First-principles data

HSE12s predicts that the (010) surface of Y3RhPd2In2Sn (Amm2) (13.2 Å film) has a calculated E_gap of 0.00 eV.

vdW-DF3-opt2 gives the (110) surface of SrCaZnAs2 (Cmc21) (8.2 Å film) a calculated E_gap of 0.94 eV.

r2SCAN meta-GGA gives Sc₇Co₂S₂ (Imm2) a calculated E_gap of 0.00 eV.

DFT-LDA predicts that the (101) face of VCo₃Ga₂ (P4/mmm) (thickness t = 10.4 Å) has a calculated E_gap of 0.00 eV.